DFT results

trivalent Si center back-bonded to two N atoms and one O atom near the Si(001)/Si2N2O interface, 3.5 Å into the amorphous Si2N2O from interface 1, total charge 0, reaction: Si• + HCl → Si-Cl + H
functional: RPBE
remark: one path at one site in one model; an end point may not be fully relaxed; more than one step, with one saddle converged; the products have a lower arrangement; not checked against measurements
reverse activation energy: 0.16 eV

N dangling bond (backed by two Ga and one Al) near the interface of Si3N4 on the polar faces of Al0.25Ga0.75N, 1.0 Å into the Al0.25Ga0.75N from interface 2, the N face, (000-1), of Al0.25Ga0.75N against Si3N4, total charge 0, reaction: N-H + H′2 → N-H′ + HH′
functional: HISS
remark: one path at one site in one model; an end point may not be fully relaxed; more than one step, with one saddle converged; the path dips below its end; not checked against measurements
reverse activation energy: 1.68 eV

Si• with Ge, O and Si back bonds near the interface of HfO2/SiO2 on Si0.75Ge0.25(001) coherently strained to Si, 0.6 Å into the Si0.75Ge0.25 from interface 1, the upper (001) face of Si0.75Ge0.25 against SiO2, total charge 0, reaction: Si• + NH3 → Si-NH2 + H
functional: RPBE
remark: one path at one site in one model; the bonds that change differ from those named; the released atom ends up bonded, not free; the products have a lower arrangement; not checked against measurements
reverse activation energy: 0.11 eV

H-terminated Ge(110) with one H per top-layer Ge atom, etch step (*Ge)GeF3 + HF(g) + NH3(g) → *GeH + GeF4(g) + NH3(g) (HF breaking the last Ge-Ge back bond, with NH3 as the proton's relay; once the site has reacted with 2 HF), 1.36 nm² cell
functional: r²SCAN+rVV10
remark: this method missed its lab check on barriers; a higher saddle may lie on the way; a lower path may exist; the saddle covers only a later part of the step; the saddle covers only part of the step
energy barrier of the back reaction from the adsorbed products: 0.49 eV

oxygen vacancy (V_O) close to the interface between amorphous HfO2 and amorphous SiO2, 5.5 Å into the amorphous HfO2 from interface 1, total charge +2, reaction: H in the O vacancy + H on a nearby anion → the vacancy + H2
functional: HISS
remark: one path at one site in one model; the products have a lower arrangement; not checked against measurements
reverse activation energy: 0.37 eV
reaction energy: 0.81 eV

a Si dangling bond (backed by two Si and one O) near the interface of HfO2/SiO2 on Si(001), 0.5 Å into the Si from interface 4, the lower (001) face of Si against SiO2, total charge -1, reaction: Si-H + H in a bond of the channel → bare Si + H2
functional: r²SCAN
remark: one path at one site in one model; the bonds that change differ from those named; the products have a lower arrangement; the same calculation in HSE06 missed its lab check
reverse activation energy: 0.61 eV
reaction energy: 0.80 eV

α-cristobalite SiO2(101) slab terminated by 4.9 single Si–OH groups per nm² of surface, etch step (*O)3Ti(OH) + HF(g) → (*O)3TiF + H2O(g) (HF replacing OH; Ti in place of the reacting Si atom), 1.63 nm² cell
functional: rev-vdW-DF2//r²SCAN+rVV10
remark: r2SCAN+rVV10 missed its lab check on barriers; a higher saddle may lie on the way; the saddle covers only a later part of the step; the saddle covers only part of the step
energy barrier for the back reaction from the adsorbed product complex: 0.20 eV

threefold-coordinated Si atom (C_3≡Si•) near the interface of SiO2 on polar 4H-SiC faces, 0.8 Å into the 4H-SiC from interface 1, the Si face, (0001), of 4H-SiC against SiO2, total charge -1, reaction: Si-H → H in one of that atom's back bonds
functional: HSE
remark: one path at one site in one model; the bonds that change differ from those named; this method missed its lab check
reverse activation energy: 0.39 eV

H/Si(110) surface, H-covered everywhere but the reaction site, reaction Ge2H6(g) → GeH3* + GeH3* (dissociative adsorption) at two bonded surface atoms (bare Si and bare Si), 1.25 nm² cell
functional: HSE06-D3(BJ)//r²SCAN+rVV10 with a ωB97M-V cluster correction
remark: r2SCAN+rVV10 missed its lab check on barriers; other bonds change too; the product isn't quite the equation's
reverse activation energy: 1.30 eV

oxygen vacancy (V_O) close to the interface between amorphous HfO2 and amorphous In2O3, 0.5 Å into the amorphous In2O3 from interface 2, total charge +1, reaction: H in the O vacancy → the vacancy + H on a nearby anion
functional: r²SCAN
remark: one path at one site in one model; the products have a lower arrangement; not checked against measurements
reverse activation energy: 0.63 eV
reaction energy: 0.37 eV

AlN(0001) surface with three quarters of its outermost Al atoms capped by NH2 and the remainder by NH3, etch step *Al + *NH2 + HF(g) + HF(g) → *Al-F + HF(g) + NH3(g) (HF turning NH2 into NH3, with a second HF as the proton's relay), 1.00 nm² cell
functional: RPBE//r²SCAN+rVV10
remark: not checked against measurements; a higher saddle may lie on the way; the polar slab has an unscreened field; the saddle covers only a later part of the step; the saddle covers only part of the step
energy barrier for the back reaction from the adsorbed product complex: 0.45 eV

SiO2 layer on Si(110), Si dangling bond (backed by three Si, a centre of the Pb family) near the interface, 0.9 Å into the Si from interface 1, total charge 0, reaction: Si• + H2O → Si-OH + H
functional: r²SCAN
remark: one path at one site in one model; the bonds that change differ from those named; the released atom ends up bonded, not free; not checked against measurements
reverse activation energy: 0.97 eV

(100)-(2×1) Si0.5Ge0.5 with one F on each dimer atom, etch step (*Si)2GeF2 + F(g) → (*Si)GeF3 + *Si• (F• breaking the Ge-Si back bond, from the Ge side; once the site has reacted with 1 F2), at a site where one Ge atom starts bonded to F at 1.72, F at 1.77, Si at 2.39, Si at 2.40 Å, 1.22 nm² cell
functional: rev-vdW-DF2//r²SCAN+rVV10
remark: r2SCAN+rVV10 missed its lab check on barriers; a barrierless path may exist; a lower path may exist; one random arrangement of the alloy; semilocal DFT tends to lower or remove radicals' barriers; the etchant has already bound at the start; the path was followed in a higher electronic state; the saddle covers only part of the step; the saddle may be that of another motion
reverse activation energy: 0.35 eV

N dangling bond (backed by three Si) near the interface of Si3N4 on Si(111), 5.2 Å into the amorphous Si3N4 from interface 1, total charge 0, reaction: N• + H2 → N-H + H
functional: LC-ωPBE
remark: one path at one site in one model; not checked against measurements
reverse activation energy: 0.56 eV

SiO2/Si0.75Ge0.25(001) interface with the Si0.75Ge0.25 strained to Si, Si dangling bond (backed by two Si and one Ge, a centre of the Pb family) near the interface, 0.9 Å into the Si0.75Ge0.25 from interface 1, total charge 0, reaction: Si-H → bare Si + H in a nearby bond
functional: RPBE
remark: one path at one site in one model; more than one step, with one saddle converged; the products have a lower arrangement; the same calculation in HSE06 missed its lab check
reverse activation energy: 0.48 eV

oxygen vacancy (V_O) close to the interface between amorphous HfO2 and amorphous In3GaZn2O8, 0.5 Å into the amorphous In3GaZn2O8 from interface 1, total charge +1, reaction: H in the O vacancy → the vacancy + H on a nearby anion
functional: HSE
remark: one path at one site in one model; the products have a lower arrangement; not checked against measurements
reverse activation energy: 1.32 eV
reaction energy: 0.09 eV